DFT results

1. La₃FeAlS₇ in P6₃: r2SCAN band-gap shift per unit pressure -7.6 meV/GPa, calculated dE_g/d ln V 0.45 eV, calculated change in the smallest direct energy gap per unit volumetric strain 0.30 eV, logarithmic volume derivative of the magnetic moment 0.20, inverse volume compressibility 58.9 GPa
2. C₁₂H₁₄BrCuN₂ in P1̄: r2SCAN+rVV10 band-gap shift per unit pressure -26.8 meV/GPa, calculated dE_g/d ln V 0.31 eV, calculated change in the smallest direct energy gap per unit volumetric strain 0.30 eV, inverse volume compressibility 11.4 GPa
3. YAgTe₂ in P4̄2₁m: r2SCAN+rVV10 band-gap shift per unit pressure -24.9 meV/GPa, calculated dE_g/d ln V 1.18 eV, calculated change in the smallest direct energy gap per unit volumetric strain 1.08 eV, inverse volume compressibility 47.2 GPa
4. TiP2O6F2 in P-3m1: r2SCAN+rVV10 band-gap shift per unit pressure 22.1 meV/GPa, calculated dE_g/d ln V -0.51 eV, calculated change in the smallest direct energy gap per unit volumetric strain -0.51 eV, inverse volume compressibility 23.2 GPa